orthorhombic beryllium vanadium fluoride BeVF4 (Cmcm) by r2SCAN+rVV10 => magnetic moment per atom 0.00 μB/atom
hexagonal Mg2AlSiB4 (P-6m2) by r2SCAN => magnetic moment per atom 0.00 μB/atom
Ti2Nb4O (C2/m) by r2SCAN => magnetic moment per atom 0.00 μB/atom
hexagonal YRhSn intermetallic (P-62m) by r2SCAN => magnetic moment per atom 0.00 μB/atom